Relaxed structures from a DFT study of Bi on Ge's site at the 90° Shockley partial in Ge (Fd-3m)

They can include metastable forms and reference structures, such as a clean host or a free molecule. Learned potentials proposed many of the starting structures, and made any amorphous part.

The defect in the dipole's cell (BiGe575, net moment 1 μB), relaxed in r2SCAN:
576
Lattice="19.6782 -19.7375 0.0104 21.9969 19.7375 -0.0297 0 0 16.0607" pbc="T T T"
Ge 20.504 -16.857 0.021
Ge 22.784 -16.023 0.018
Ge 15.735 -13.565 0.017
Ge 22.69 -13.568 0.012
Ge 18.054 -12.737 0.018
Ge 24.967 -12.708 0.008
Ge 11.009 -10.3 0.019
Ge 18.022 -10.27 0.012
Ge 24.932 -10.271 0.004
Ge 20.343 -9.451 0.009
Ge 20.372 -6.989 0.009
Ge 29.529 -6.283 0.014
Ge 15.731 -6.159 0.004
Ge 22.696 -6.165 0.004
Ge 8.612 -6.145 0.011
Ge 29.562 -3.866 0.016
Ge 36.299 -3.762 0.013
Ge 8.528 -3.669 0.001
Ge 15.833 -3.689 0.004
Ge 22.802 -3.705 0.005
Ge 3.829 -2.877 0.024
Ge 18.206 -2.879 0.003
Ge 25.13 -2.877 -0.004
Bi 31.442 -0.565 0.011
Ge 18.52 -0.426 0.01
Ge 38.267 -0.43 0
Ge 1.134 0.415 0.04
Ge 20.854 0.418 -0.008
Ge 35.918 0.368 0.03
Ge 35.514 2.826 0.006
Ge 7.675 2.917 -0.002
Ge 21.153 2.87 0.002
Ge 14.359 3.019 0.017
Ge 30.635 3.533 0.02
Ge 23.501 3.7 0.001
Ge 37.822 3.705 0
Ge 16.661 3.765 0.003
Ge 30.664 6.055 0.003
Ge 16.722 6.202 0.004
Ge 23.611 6.162 -0.001
Ge 33.006 6.93 -0.005
Ge 19.026 7.01 -0.002
Ge 25.954 6.971 0.002
Ge 25.983 9.441 -0.002
Ge 19.045 9.459 0.001
Ge 14.455 10.262 0.017
Ge 21.349 10.284 -0.007
Ge 28.317 10.257 0.008
Ge 14.425 12.697 0.046
Ge 21.313 12.741 -0.007
Ge 28.29 12.736 -0.003
Ge 16.706 13.534 -0.004
Ge 23.619 13.565 -0.009
Ge 23.522 16.025 -0.008
Ge 18.882 16.846 -0.005
Ge 31.882 -3.2 0.064
Ge 3.499 -0.414 0.088
Ge 7.951 0.449 0.075
Ge 13.923 0.642 0.276
Ge 11.605 0.649 1.308
Ge 11.044 3.002 1.843
Ge 12.197 -6.083 1.945
Ge 12.233 -3.578 1.877
Ge 34.572 -0.483 1.926
Ge 8.718 7.066 1.939
Ge 17.045 -16.851 2.029
Ge 19.34 -16.014 2.029
Ge 19.237 -13.556 2.023
Ge 26.126 -13.528 2.001
Ge 14.512 -12.79 2.026
Ge 21.539 -12.732 2.018
Ge 14.505 -10.294 2.014
Ge 21.502 -10.274 2.014
Ge 28.378 -10.25 1.982
Ge 16.843 -9.461 2.022
Ge 30.695 -9.5 2.004
Ge 9.84 -9.439 2.026
Ge 23.805 -9.441 2.014
Ge 30.683 -7.082 2.009
Ge 16.875 -6.982 2.024
Ge 23.83 -6.988 2.012
Ge 9.844 -6.928 2.014
Ge 19.219 -6.17 2.019
Ge 26.139 -6.172 2.002
Ge 5.034 -3.689 2.036
Ge 19.325 -3.703 2.022
Ge 26.24 -3.715 2.001
Ge 21.673 -2.876 2.011
Ge 28.556 -2.91 2.026
Ge 35.21 -2.869 2.016
Ge 7.356 -2.827 2.046
Ge 14.677 -2.817 1.989
Ge 21.948 -0.42 2.003
Ge 28.815 -0.427 2.017
Ge 17.488 0.423 2.039
Ge 24.313 0.408 1.96
Ge 39.368 0.422 1.997
Ge 4.266 2.886 2.018
Ge 17.719 2.88 2.014
Ge 24.655 2.858 1.999
Ge 34.205 3.54 2.021
Ge 27.054 3.64 1.994
Ge 20.04 3.707 2.01
Ge 6.511 3.767 1.983
Ge 13.273 3.898 1.997
Ge 27.131 6.122 1.998
Ge 34.17 6.057 2.004
Ge 20.146 6.165 2.006
Ge 13.3 6.303 2.009
Ge 29.498 6.905 2.026
Ge 15.609 7.037 2.01
Ge 22.466 6.996 2.004
Ge 29.511 9.416 2.009
Ge 15.61 9.465 2.018
Ge 22.499 9.458 2.003
Ge 17.901 10.287 2.006
Ge 24.821 10.28 2.002
Ge 17.86 12.732 2.006
Ge 24.795 12.747 2.001
Ge 20.149 13.56 2
Ge 27.115 13.58 2.003
Ge 20.048 16.011 1.996
Ge 22.329 16.849 1.995
Ge 22.017 19.311 2.004
Ge 32.96 -6.24 2.082
Ge 32.977 -3.801 2.143
Ge 15.176 -0.386 2.085
Ge 4.672 0.435 2.094
Ge 31.755 2.775 2.119
Ge 7.087 -0.356 2.2
Ge 31.168 0.381 2.557
Ge 11.742 -0.357 3.611
Ge 11.131 -2.765 3.912
Ge 35.868 0.368 3.865
Ge 9.889 3.853 3.864
Ge 9.875 6.276 3.922
Ge 20.514 -16.85 4.036
Ge 22.793 -16.01 4.035
Ge 15.739 -13.575 4.028
Ge 22.692 -13.559 4.026
Ge 18.056 -12.744 4.029
Ge 24.979 -12.729 4.018
Ge 11.007 -10.302 4.031
Ge 18.025 -10.279 4.025
Ge 24.939 -10.286 4.016
Ge 20.345 -9.458 4.022
Ge 27.231 -9.468 3.997
Ge 13.336 -9.428 4.012
Ge 20.375 -6.997 4.021
Ge 27.23 -7.041 4.008
Ge 13.35 -6.923 3.988
Ge 29.541 -6.311 4.01
Ge 22.693 -6.167 4.019
Ge 8.683 -6.056 4.032
Ge 15.712 -6.131 4.029
Ge 29.556 -3.906 4.017
Ge 22.798 -3.711 4.014
Ge 36.314 -3.748 4.02
Ge 15.786 -3.649 4.036
Ge 8.671 -3.535 4.025
Ge 3.8 -2.886 4.033
Ge 18.18 -2.864 4.031
Ge 25.121 -2.891 4.007
Ge 3.476 -0.422 4.04
Ge 25.326 -0.433 4.002
Ge 38.246 -0.428 3.985
Ge 1.148 0.424 4.018
Ge 20.854 0.419 4.04
Ge 27.637 0.38 3.976
Ge 28.164 2.809 4.042
Ge 35.519 2.824 4.009
Ge 14.295 2.908 3.981
Ge 21.161 2.873 4.015
Ge 7.624 3.016 4.017
Ge 16.607 3.711 4.017
Ge 23.51 3.702 4.004
Ge 37.827 3.698 4.002
Ge 16.699 6.165 4.015
Ge 23.621 6.169 4.006
Ge 33.001 6.926 4.017
Ge 19.008 6.987 4.011
Ge 25.967 6.981 3.999
Ge 12.163 7.068 4.015
Ge 19.035 9.439 4.008
Ge 12.156 9.485 4.021
Ge 26.002 9.46 4.003
Ge 14.465 10.253 4.029
Ge 21.339 10.272 4.01
Ge 28.342 10.291 4.007
Ge 21.304 12.73 4.007
Ge 28.339 12.789 4.003
Ge 16.713 13.545 4.016
Ge 23.607 13.554 4.006
Ge 23.503 16.012 4.002
Ge 18.898 16.852 4.002
Ge 18.488 -0.411 4.09
Ge 14.036 0.446 4.065
Ge 30.615 3.575 4.141
Ge 30.645 6.083 4.079
Ge 14.444 12.678 4.05
Ge 31.784 -3.007 4.168
Ge 8.054 0.628 4.303
Ge 31.247 -0.678 4.805
Ge 10.362 0.64 5.345
Ge 28.903 -0.646 5.778
Ge 10.924 2.981 5.872
Ge 17.033 -16.859 6.045
Ge 19.332 -16.024 6.045
Ge 19.23 -13.564 6.04
Ge 26.126 -13.51 6.04
Ge 14.558 -12.737 6.032
Ge 21.534 -12.74 6.036
Ge 14.529 -10.26 6.018
Ge 21.494 -10.283 6.033
Ge 28.387 -10.258 5.999
Ge 23.797 -9.458 6.023
Ge 30.687 -9.461 6.033
Ge 9.837 -9.441 6.039
Ge 16.861 -9.445 6.029
Ge 16.889 -6.976 6.025
Ge 23.815 -7.01 6.026
Ge 30.683 -7.039 6.039
Ge 9.843 -6.936 6.036
Ge 19.23 -6.166 6.027
Ge 26.12 -6.206 6.017
Ge 12.191 -6.09 6.012
Ge 26.176 -3.77 6.022
Ge 5.017 -3.711 6.028
Ge 19.338 -3.705 6.025
Ge 12.22 -3.587 5.988
Ge 28.48 -3.028 6.005
Ge 21.684 -2.874 6.023
Ge 35.182 -2.907 6.024
Ge 7.318 -2.823 6.021
Ge 21.964 -0.42 6.038
Ge 34.953 -0.433 5.961
Ge 24.29 0.427 6.021
Ge 39.397 0.419 5.983
Ge 4.274 2.9 6.031
Ge 17.704 2.873 6.027
Ge 24.63 2.878 6.022
Ge 13.234 3.741 5.998
Ge 20.035 3.699 6.021
Ge 27.004 3.692 6.02
Ge 34.328 3.673 6.033
Ge 6.523 3.793 6.045
Ge 34.235 6.147 6.02
Ge 13.27 6.186 6.005
Ge 20.143 6.162 6.019
Ge 27.107 6.161 6.021
Ge 8.735 7.047 5.957
Ge 15.575 6.99 6.022
Ge 22.468 6.985 6.015
Ge 29.461 6.97 6.046
Ge 15.595 9.431 6.031
Ge 22.499 9.447 6.014
Ge 29.496 9.457 6.027
Ge 17.895 10.255 6.015
Ge 24.821 10.265 6.013
Ge 17.866 12.699 6.008
Ge 24.79 12.733 6.01
Ge 20.149 13.556 6.014
Ge 27.108 13.561 6.009
Ge 20.058 16.012 6.009
Ge 22.342 16.851 6.012
Ge 22.069 19.321 6.008
Ge 32.984 -6.266 6.071
Ge 32.967 -3.844 6.113
Ge 14.632 -2.815 6.07
Ge 6.807 -0.385 6.129
Ge 4.506 0.433 6.07
Ge 17.316 0.429 6.101
Ge 32.004 2.804 6.128
Ge 14.891 -0.347 6.206
Ge 32.673 0.401 6.43
Ge 10.227 -0.39 7.624
Ge 27.898 0.352 7.849
Ge 10.851 -2.802 7.919
Ge 9.89 3.84 7.913
Ge 22.795 -16.015 8.049
Ge 15.74 -13.562 8.047
Ge 22.701 -13.557 8.043
Ge 18.058 -12.734 8.048
Ge 24.979 -12.692 8.039
Ge 11.008 -10.293 8.049
Ge 18.023 -10.268 8.043
Ge 24.95 -10.25 8.034
Ge 13.345 -9.452 8.027
Ge 20.345 -9.449 8.04
Ge 27.251 -9.433 8.007
Ge 13.377 -6.964 8.003
Ge 20.373 -6.987 8.04
Ge 27.27 -6.993 8.023
Ge 15.731 -6.158 8.035
Ge 22.697 -6.163 8.034
Ge 29.579 -6.194 8.042
Ge 8.611 -6.142 8.041
Ge 36.33 -3.793 8.005
Ge 8.527 -3.666 8.031
Ge 15.833 -3.688 8.036
Ge 22.799 -3.702 8.036
Ge 29.615 -3.749 8.048
Ge 18.205 -2.878 8.035
Ge 25.128 -2.878 8.025
Ge 18.519 -0.425 8.046
Ge 25.488 -0.43 7.959
Ge 38.358 -0.433 8.007
Ge 20.853 0.42 8.031
Ge 36.05 0.376 7.965
Ge 28.202 2.816 7.983
Ge 35.535 2.818 8.042
Ge 7.674 2.917 8.028
Ge 21.15 2.873 8.034
Ge 14.359 3.017 8.047
Ge 30.618 3.596 8.046
Ge 23.498 3.703 8.032
Ge 37.836 3.709 8.032
Ge 16.661 3.764 8.032
Ge 30.649 6.097 8.032
Ge 16.723 6.199 8.029
Ge 23.608 6.166 8.03
Ge 9.866 6.262 7.966
Ge 33 6.94 8.021
Ge 12.165 7.035 8.006
Ge 19.027 7.009 8.027
Ge 25.95 6.976 8.033
Ge 25.981 9.446 8.029
Ge 12.16 9.455 8.012
Ge 19.047 9.458 8.027
Ge 14.462 10.247 8.041
Ge 21.352 10.281 8.023
Ge 28.312 10.267 8.036
Ge 21.317 12.737 8.021
Ge 28.287 12.743 8.026
Ge 16.724 13.51 8.012
Ge 23.622 13.562 8.02
Ge 23.525 16.022 8.02
Ge 18.903 16.836 8.017
Ge 20.517 -16.853 8.053
Ge 31.929 -2.985 8.149
Ge 3.832 -2.879 8.054
Ge 3.516 -0.414 8.121
Ge 1.163 0.421 8.077
Ge 7.948 0.448 8.107
Ge 14.44 12.677 8.065
Ge 13.922 0.641 8.307
Ge 32.51 -0.644 8.678
Ge 11.603 0.648 9.338
Ge 34.797 -0.632 9.791
Ge 12.233 -3.576 9.908
Ge 11.044 3.001 9.873
Ge 26.126 -13.528 10.031
Ge 21.542 -12.729 10.048
Ge 14.503 -10.296 10.043
Ge 21.505 -10.272 10.043
Ge 28.377 -10.251 10.011
Ge 30.691 -9.5 10.028
Ge 23.807 -9.438 10.043
Ge 30.683 -7.083 10.032
Ge 23.833 -6.987 10.04
Ge 9.844 -6.923 10.044
Ge 19.219 -6.169 10.049
Ge 26.142 -6.168 10.03
Ge 12.197 -6.08 9.975
Ge 26.233 -3.715 10.032
Ge 35.229 -3.024 10.034
Ge 21.675 -2.873 10.043
Ge 14.677 -2.815 10.02
Ge 21.97 -0.418 10.031
Ge 28.761 -0.446 9.97
Ge 24.346 0.408 9.987
Ge 39.404 0.426 10.021
Ge 17.718 2.883 10.046
Ge 24.657 2.862 10.027
Ge 34.178 3.53 10.03
Ge 27.052 3.645 10.021
Ge 20.04 3.709 10.043
Ge 6.512 3.768 10.014
Ge 13.273 3.896 10.027
Ge 27.129 6.129 10.027
Ge 34.162 6.054 10.025
Ge 20.144 6.168 10.038
Ge 13.301 6.3 10.037
Ge 15.612 7.027 10.038
Ge 22.465 6.996 10.037
Ge 8.717 7.065 9.968
Ge 29.505 9.436 10.038
Ge 15.617 9.452 10.042
Ge 22.498 9.458 10.036
Ge 17.906 10.28 10.036
Ge 24.82 10.28 10.035
Ge 17.869 12.723 10.033
Ge 24.793 12.747 10.035
Ge 20.156 13.554 10.03
Ge 27.115 13.579 10.037
Ge 20.057 16.004 10.023
Ge 22.336 16.846 10.025
Ge 22.041 19.31 10.036
Ge 17.06 -16.851 10.056
Ge 19.351 -16.011 10.059
Ge 19.241 -13.554 10.052
Ge 14.508 -12.793 10.051
Ge 16.842 -9.462 10.052
Ge 9.838 -9.431 10.056
Ge 16.874 -6.982 10.054
Ge 32.975 -6.303 10.106
Ge 32.972 -3.885 10.14
Ge 5.032 -3.69 10.07
Ge 19.326 -3.701 10.054
Ge 28.545 -2.912 10.059
Ge 7.355 -2.827 10.078
Ge 15.175 -0.384 10.117
Ge 4.673 0.434 10.133
Ge 17.487 0.426 10.072
Ge 31.706 2.775 10.113
Ge 4.268 2.886 10.051
Ge 29.487 6.936 10.053
Ge 7.087 -0.357 10.235
Ge 31.052 0.373 10.301
Ge 11.74 -0.357 11.641
Ge 11.13 -2.765 11.943
Ge 35.828 0.358 11.867
Ge 9.889 3.851 11.894
Ge 24.979 -12.729 12.049
Ge 24.939 -10.285 12.046
Ge 27.231 -9.466 12.026
Ge 13.337 -9.425 12.041
Ge 20.376 -6.997 12.05
Ge 27.231 -7.038 12.037
Ge 13.351 -6.921 12.018
Ge 29.542 -6.307 12.033
Ge 22.695 -6.165 12.046
Ge 29.572 -3.9 12.042
Ge 22.803 -3.707 12.045
Ge 25.126 -2.883 12.039
Ge 25.373 -0.427 12.033
Ge 38.222 -0.435 11.966
Ge 27.704 0.368 12.009
Ge 35.501 2.829 12.011
Ge 14.294 2.908 12.013
Ge 21.165 2.873 12.046
Ge 7.623 3.014 12.048
Ge 16.606 3.713 12.049
Ge 23.515 3.699 12.037
Ge 37.821 3.689 12.021
Ge 16.699 6.166 12.05
Ge 23.622 6.166 12.038
Ge 9.874 6.273 11.951
Ge 33.002 6.934 12.039
Ge 19.007 6.989 12.045
Ge 25.968 6.979 12.034
Ge 12.162 7.065 12.042
Ge 19.034 9.442 12.045
Ge 12.154 9.481 12.044
Ge 26.002 9.459 12.036
Ge 21.338 10.273 12.045
Ge 28.341 10.291 12.045
Ge 21.302 12.73 12.044
Ge 28.338 12.789 12.038
Ge 23.606 13.554 12.04
Ge 23.5 16.011 12.037
Ge 18.909 16.846 12.029
Ge 20.515 -16.851 12.069
Ge 22.793 -16.011 12.067
Ge 15.734 -13.579 12.052
Ge 22.691 -13.56 12.057
Ge 18.053 -12.748 12.056
Ge 11.008 -10.297 12.057
Ge 18.024 -10.281 12.053
Ge 20.345 -9.459 12.051
Ge 8.682 -6.057 12.064
Ge 15.714 -6.129 12.059
Ge 36.341 -3.777 12.067
Ge 15.788 -3.647 12.067
Ge 8.669 -3.535 12.057
Ge 31.813 -3.019 12.135
Ge 3.798 -2.888 12.068
Ge 18.182 -2.863 12.062
Ge 3.47 -0.424 12.08
Ge 18.496 -0.409 12.119
Ge 1.139 0.422 12.063
Ge 14.034 0.446 12.096
Ge 20.867 0.418 12.068
Ge 28.165 2.812 12.067
Ge 30.595 3.612 12.133
Ge 30.642 6.105 12.09
Ge 14.471 10.225 12.056
Ge 14.458 12.641 12.075
Ge 16.722 13.519 12.051
Ge 8.054 0.626 12.336
Ge 31.276 -0.646 12.532
Ge 10.362 0.64 13.378
Ge 28.999 -0.643 13.84
Ge 10.924 2.982 13.903
Ge 14.533 -10.254 14.046
Ge 28.382 -10.266 14.027
Ge 26.12 -6.199 14.045
Ge 12.192 -6.091 14.043
Ge 12.22 -3.588 14.018
Ge 28.506 -3.028 14.039
Ge 35.006 -0.469 13.998
Ge 39.318 0.407 14.016
Ge 32.777 0.503 14.006
Ge 13.234 3.743 14.03
Ge 34.339 3.701 14.049
Ge 13.268 6.188 14.036
Ge 34.245 6.168 14.044
Ge 8.732 7.041 13.985
Ge 22.468 6.984 14.047
Ge 22.498 9.447 14.048
Ge 24.821 10.264 14.046
Ge 24.789 12.732 14.043
Ge 20.143 13.561 14.05
Ge 27.107 13.559 14.044
Ge 22.335 16.853 14.047
Ge 22.019 19.318 14.038
Ge 17.015 -16.863 14.071
Ge 19.32 -16.03 14.073
Ge 19.223 -13.569 14.069
Ge 26.123 -13.514 14.07
Ge 14.566 -12.729 14.06
Ge 21.528 -12.744 14.066
Ge 21.492 -10.285 14.062
Ge 23.795 -9.458 14.053
Ge 30.683 -9.473 14.058
Ge 9.839 -9.446 14.07
Ge 16.865 -9.442 14.058
Ge 30.672 -7.054 14.062
Ge 16.893 -6.974 14.055
Ge 23.815 -7.008 14.054
Ge 9.844 -6.939 14.067
Ge 32.983 -6.304 14.08
Ge 19.234 -6.165 14.056
Ge 32.965 -3.89 14.08
Ge 26.192 -3.756 14.05
Ge 5.016 -3.712 14.062
Ge 19.342 -3.704 14.055
Ge 21.689 -2.874 14.054
Ge 35.176 -2.938 14.055
Ge 7.317 -2.824 14.054
Ge 14.632 -2.814 14.1
Ge 21.982 -0.421 14.065
Ge 4.504 0.431 14.105
Ge 17.318 0.429 14.128
Ge 24.315 0.42 14.052
Ge 4.272 2.898 14.063
Ge 17.705 2.874 14.059
Ge 24.638 2.872 14.055
Ge 32.009 2.863 14.079
Ge 20.037 3.699 14.051
Ge 27.013 3.682 14.056
Ge 6.521 3.79 14.076
Ge 20.143 6.162 14.051
Ge 27.113 6.152 14.052
Ge 15.574 6.991 14.058
Ge 29.47 6.954 14.082
Ge 15.593 9.432 14.072
Ge 29.501 9.445 14.061
Ge 17.891 10.258 14.054
Ge 17.86 12.704 14.058
Ge 20.051 16.019 14.051
Ge 6.806 -0.386 14.164
Ge 14.892 -0.346 14.235
Ge 10.229 -0.39 15.655
Ge 10.851 -2.803 15.949
Ge 27.905 0.329 15.916
Ge 9.891 3.841 15.944
Ge 27.23 -9.468 16.037
Ge 13.377 -6.966 16.033
Ge 25.483 -0.431 16.018
Ge 28.204 2.795 16.024
Ge 9.866 6.263 15.996
Ge 12.165 7.037 16.038
Ge 12.158 9.458 16.043
Ge 13.346 -9.455 16.057
Ge 27.227 -7.04 16.052
